Formula, Space group, Functional, B0 [GPa]
Nb2FeBa3O9, P-3m1, PBEsol, 156
Cd3HgS2Se2, Pmm2, MACE-MPA-0 (machine-learned potential), 44